Q: What does BLYP give for CdPb3S4 (Pm-3m) (remark: doubtful: the cell and its end members may not have kept one structure)?
A: The energy of mixing from PbS and CdS in the Fm-3m structure is 39.59 meV/atom.

Q: What does RPA@r²SCAN give for CdPbS2 (P4/mmm)?
A: The energy of mixing from PbS and CdS in the Fm-3m structure is 100.1 meV/atom.

Q: What does BLYP give for Cd3PbS4 (Pm-3m) (remark: doubtful: the cell and its end members may not have kept one structure)?
A: The energy of mixing from PbS and CdS in the Fm-3m structure is 44.00 meV/atom.